DFT results

DFT (PBEsol) run on RuInO4 in P2/c (remark: not the ground state; doubtful; without LO-TO splitting) finished: top zone-centre optical mode = 718 cm⁻¹
SevenNet-l3i5 (machine-learned potential) run on Ca4Pt4Si3Ge in R3 finished: compression modulus = 78 GPa
r2SCAN meta-GGA run on Co4Ga3Sn in R-3m, #166, Si substituting for Sn, 1 in every 4 substituted (remark: doubtful) finished: energy of substitution = -1.40 eV
PET-MAD-S 1.6 (machine-learned potential) run on RaSr2S3 in P-3m1, #164 finished: GH = 29.65 GPa, aggregate Young's modulus Y (VRH) = 74.61 GPa, elastic stiffness c11 = 85.86 GPa, elastic stiffness c12 = 30.21 GPa, elastic stiffness c13 = 36.63 GPa, elastic stiffness c33 = 84.69 GPa
HSE06 hybrid DFT run on HfPd2In(110) surface in P4/mmm, #123, 7.1 Å slab finished: mean density of states in a window of roughly ±0.2 eV centred on EF = 0.492 states/eV per atom
r2SCAN+rVV10 run on NiPtBi2 in P-3m1, (11-20) surface, 8.5 Å film finished: WF = 4.42 eV
r2SCAN meta-GGA run on Na2CdSnS4 in I-4, #82, Ca substituting for Na (site 2 of 2), 1 in every 8 substituted finished: energy of substitution = -0.51 eV
r2SCAN meta-GGA run on FeCoNi3 in R3m, #160 finished: compression modulus = 209 GPa
EV93 run on TiPt3S3Te5 in Cm, #8 finished: mean density of states in a window of roughly ±0.4 eV centred on EF = 0.244 states/eV per atom
DFT-LDA run on MgCdZnSe3 in Cm, #8, neutral antisite Se on the Mg sublattice, relative to the pure elements, supercell of 36 atoms (remark: doubtful: it includes the strain energy of another functional's geometry) finished: formation energy = 3.74 eV
HISS run on PtCu6(101) surface in I4/mmm, #139, 8.0 Å slab finished: theoretical band gap = 0.00 eV
DFT-LDA run on TiP2O6F2 in P-3, #147 (remark: doubtful: it includes the strain energy of another functional's geometry) finished: enthalpy of formation = -2.84 eV per atom
r2SCAN meta-GGA run on stannite Cu2CdGeSe4 in I-42m, As substituting for Ge, 1 in 5 finished: cell length a = 5.779 angstrom, unit-cell edge length c = 11.15 angstrom, average distance from the dopant site to its 4 nearest neighbors = 2.523 angstrom, volume change per atom = 0.787 %
rev-vdW-DF2 run on HfSeH2 in R-3m, #166, 2D slab, 3-layer stack finished: electron band mass = 0.60 m_0
rVV10 run on α-As2Te3 in C2/m, #12, vanadium substituting for As (6-fold site), 1 in every 12 substituted finished: net spin magnetic moment per cell = 2 Bohr magnetons, highest spin magnetic moment among all atomic sites = 1.948 Bohr magnetons
DFT (PBEsol) run on MgBi2 in C2/m, #12, neutral Bi vacancy defect (12-fold site), 36-site supercell, μ_Bi at the Bi-rich limit finished: formation energy = 0.48 eV